r²SCAN+U gives LiO₄SiV in Pnma (remark: the magnetic order is undecided) a magnetic moment of 0.29 μB/atom.

r2SCAN predicts that Ca₇GeO₃₂Sr₂₄ in R3m has a magnetic moment of 0.00 μB/atom.

r²SCANh predicts that rock-salt BiLu in Fm-3m has a magnetic moment of 0.00 μB/atom.

r2SCAN predicts that CsHoS₄Si in P2₁2₁2₁ (remark: 4f moments left out) has a magnetic moment of 0.00 μB/atom.

r2SCAN gives AcGa₂Mg in Pnma a magnetic moment of 0.00 μB/atom.

PBEsol predicts that B₂Ru₅Ta₃ in P4/mbm has a magnetic moment of 0.00 μB/atom.

LDA predicts that InO₂Pb in R-3m has a magnetic moment of 0.00 μB/atom.

r²SCAN+rVV10 gives GeIn₂Se₄ in C2/m a magnetic moment of 0.00 μB/atom.

r2SCAN gives CdS₈Zn₇ in F-43m a magnetic moment of 0.00 μB/atom.

r²SCAN+U predicts that O₅Ti₂V in Cmcm has a magnetic moment of 0.01 μB/atom.

r2SCAN gives Pb2TeSe in R-3m a magnetic moment of 0.00 μB/atom.

r2SCAN predicts that FePr₂RuSi₂ in P-4m2 (remark: 4f moments left out) has a magnetic moment of 0.00 μB/atom.

r²SCAN+rVV10 predicts that AgCu₄Er in F-43m (remark: 4f moments left out) has a magnetic moment of 0.00 μB/atom.

r2SCAN gives Ba₃O₆Y₂ in I4/mmm a magnetic moment of 0.00 μB/atom.

r2SCAN gives AlNaO₂ in Pna2₁ a magnetic moment of 0.00 μB/atom.

r2SCAN predicts that NiAsS in P213 (remark: the magnetic order is undecided) has a magnetic moment of 0.06 μB/atom.

r²SCAN+D4 predicts that BiAlSe3 in Ama2 has a magnetic moment of 0.00 μB/atom.

HSEsol gives Cl₄₀MgTl₂₄Zn₇ in I-4m2 a magnetic moment of 0.00 μB/atom.

r²SCAN+rVV10 predicts that CrTa₂ in I4/mmm has a magnetic moment of 0.14 μB/atom.

r2SCAN predicts that ThCr2Si2-type As₂LaNi₂ has a magnetic moment of 0.00 μB/atom.

r2SCAN predicts that AgNa₂P in P6₃/mmc has a magnetic moment of 0.00 μB/atom.

r2SCAN gives GeHfO₄ in I4₁/amd a magnetic moment of 0.00 μB/atom.

r2SCAN predicts that B₄MoTi₃ in Pm has a magnetic moment of 0.00 μB/atom.

r²SCAN+rVV10 predicts that β-SnS in Cmcm has a magnetic moment of 0.00 μB/atom.

r²SCAN+rVV10 gives GaSbTeZn in Pmn2₁ a magnetic moment of 0.00 μB/atom.

r2SCAN predicts that B₄CaPt₆ in P-3m1 has a magnetic moment of 0.00 μB/atom.

r²SCAN+rVV10 gives Bi₈Se₃ in R-3m a magnetic moment of 0.00 μB/atom.

r2SCAN gives AuY₃ in Pnma a magnetic moment of 0.12 μB/atom.

HSE06+D3 gives Ga₂Se₂Te in I4₁md a magnetic moment of 0.00 μB/atom.

HSE06 predicts that CdO₆Pb₂Te in C2/c has a magnetic moment of 0.00 μB/atom.

r²SCANh predicts that Ba₂CoO₇Si₂ in P-42₁m has a magnetic moment of 0.00 μB/atom.

PBEsol predicts that Ir₃Sc₂Si₄ in Cmce has a magnetic moment of 0.00 μB/atom.